Simulation summary

r2SCAN+rVV10 run on borophosphosilicate glass with three B and two P to 14 Si (modelled as Si28B6P4O75), reaction P=O + NH3 → P(NH2)-OH of one molecule with one P=O bond, at one 1.46 Å bond picked for a low product, with the attacked P bonded to 4 O, and the double bond's O to 1 P, with the molecule beside it, before it reacts (remark: the glass is a bond-switching model; other bonds change too) finished: q_Bader(attacked P) = 3.78 e, Bader charge on the O atom of the double bond = -1.48 e, q_Bader(N of the molecule) = -1.42 e, Bader charge q(H) of the transferred atom = 0.51 e
r2SCAN+rVV10 run on phosphosilicate glass with one P to eight Si (modelled as Si32P4O74), reaction P=O + HF → P(F)-OH of one molecule with one P=O bond, at one 1.46 Å bond picked as typical, with the attacked P bonded to 4 O, and the double bond's O to 1 P, before the molecule comes (remark: the glass is a bond-switching model) finished: q_Bader(attacked P) = 3.78 e, Bader charge on the O atom of the double bond = -1.48 e